DFT results

[DD-PBE0 on HSE06 geometries] 4H-SiC, silicon on the carbon site, 4H polytype, charge +1, spin 1/2, on the quasi-cubic site of C, about C1 symmetry, nucleus: Si with 4 C at 1.88 to 1.91 Å, 4.8 Å from the atom with the most spin (remark: rough, as it's sensitive to the k-mesh; the isotropic part lacks core polarization): ²⁹Si Fermi contact term = 8.55 MHz, silicon-29 dipolar hyperfine coupling constant (A∥ − A_iso)/2 = -4.05 MHz
[PBEsol on HSE06 geometries] diamond cubic Si (Fd-3m), interstitial Mn, charge 0, spin 3/2, about C3v symmetry, nucleus: Si with 4 Si at 2.35 to 2.36 Å, 4.5 Å from the atom with the most spin, mean of 6 alike (remark: the isotropic part lacks core polarization): ²⁹Si Fermi contact term = 1.94 MHz, silicon-29 dipolar hyperfine coupling constant (A∥ − A_iso)/2 = -0.28 MHz